Calculated properties

r2SCAN+U predicts that NbFeSr4O8 (Cmmm) has an elastic constant C11 of 221 GPa, an elastic constant C12 of 86.3 GPa, an elastic constant C13 of 80.4 GPa, an elastic constant C22 of 238 GPa, an elastic constant C23 of 86.2 GPa and an elastic constant C33 of 220 GPa.
r2SCAN meta-GGA gives GaNi2Sc2 (Immm) an elastic constant C11 of 203 GPa, an elastic constant C12 of 89.8 GPa, an elastic constant C13 of 92.9 GPa, an elastic constant C22 of 222 GPa, an elastic constant C23 of 68.9 GPa and an elastic constant C33 of 164 GPa.
r2SCAN meta-GGA predicts that InRhRuTi (F-43m) has an elastic constant C11 of 330 GPa, an elastic constant C12 of 145 GPa and an elastic constant C44 of 103 GPa.
r2SCAN meta-GGA predicts that NbLi4KO5 (P-1) has an elastic constant C44 of 34.4 GPa, an elastic constant C55 of 46.8 GPa, an elastic constant C66 of 49.2 GPa, an elastic constant C14 of 0.9 GPa, an elastic constant C15 of -2.4 GPa and an elastic constant C16 of 0.2 GPa.
r2SCAN meta-GGA gives Sn2CrSe4 (Pbam) an elastic constant C11 of 35.6 GPa, an elastic constant C12 of 6.9 GPa, an elastic constant C13 of 20.1 GPa, an elastic constant C22 of 19.6 GPa, an elastic constant C23 of 8.9 GPa and an elastic constant C33 of 80.1 GPa.
r2SCAN meta-GGA gives Ga2PdLu (Cmcm) an elastic constant C44 of 68.9 GPa, an elastic constant C55 of 84.7 GPa and an elastic constant C66 of 42.4 GPa.
r2SCAN meta-GGA predicts that NaN4H12B (Cc) has an elastic constant C44 of 4.1 GPa, an elastic constant C55 of 5.2 GPa, an elastic constant C66 of 4.5 GPa, an elastic constant C15 of -3.2 GPa, an elastic constant C25 of -1.2 GPa and an elastic constant C35 of 0.7 GPa.
r2SCAN meta-GGA gives In3Pd4Sc (I4/mmm) an elastic constant C11 of 203 GPa, an elastic constant C12 of 73.9 GPa, an elastic constant C13 of 120 GPa, an elastic constant C33 of 159 GPa, an elastic constant C44 of 67.5 GPa and an elastic constant C66 of 21.6 GPa.
r2SCAN meta-GGA gives CaAsP (Pm) an elastic constant C46 of 2.4 GPa.
r2SCAN meta-GGA predicts that Ta5TiC6 (C2/m) has an elastic constant C46 of 42.3 GPa.
r2SCAN meta-GGA predicts that RuScSi (Pnma) has an elastic constant C11 of 243 GPa, an elastic constant C12 of 103 GPa, an elastic constant C13 of 109 GPa, an elastic constant C22 of 243 GPa, an elastic constant C23 of 162 GPa and an elastic constant C33 of 232 GPa.
r2SCAN+rVV10 gives TiTaSe4 (P2/m) an elastic constant C11 of 141 GPa, an elastic constant C12 of 29.2 GPa, an elastic constant C13 of 11.1 GPa, an elastic constant C22 of 142 GPa, an elastic constant C23 of 11.9 GPa and an elastic constant C33 of 44.1 GPa.